First-principles data

With LDA+U, we obtain for γ-copper(I) iodide an isotropic shear modulus μ (Hill approximation) of 15.97 GPa, an E_VRH of 43.37 GPa, a c11 of 63.24 GPa, a c12 of 44.76 GPa and a c44 of 23.04 GPa. In experiments on it, the C11 is 45.1 GPa (sphalerite), the C12 is 30.7 GPa (sphalerite) and the C44 is 18.2 GPa (sphalerite).
Calculations on Pd5SrGe2 (space group Immm) (at 9 GPa) with PBEsol yield a density of electronic states g(E) within roughly 0.2 eV on either side of the Fermi level of 0.368 states/eV per atom.
Calculations on Sc3Zr2Co2 (space group C2/m) with r²SCAN yield a density of electronic states g(E) within roughly 0.2 eV on either side of the Fermi level of 0.979 states/eV per atom.
With r²SCAN, we obtain for CaB2S4 (space group I4/m) an average volume per atom of 19 Å³/atom.